Calculated properties

Crystal	Space group	Case	Method	Result
Sc2O2S(10-12) slab	#194	Sc-terminated, with O beneath	r2SCAN meta-GGA	energy of occupied surface states above the valence band maximum 0.70 eV; empty surface state depth below EC 1.13 eV; azimuthally averaged tensile surface stress -0.2 N/m
MgGa2SiN4	#121	point defect C_N, defect formation energy minimized over growth conditions	r²SCAN with HSE06 band edges	formation energy for EF in the middle of the band gap 2.45 eV
quartz (SiO2)	#154	C_Si-N_O	PBE0	pair binding energy for C_Si⁰ + N_O⁰ → (C_Si-N_O)⁰ (positive means attraction) 0.84 eV; pair binding energy for C_Si⁰ + N_O⁻ → (C_Si-N_O)⁻ (positive means attraction) 0.63 eV
CaInI2Br	#11	-	HSE06 hybrid DFT	calculated energy band gap of an isolated layer 3.96 eV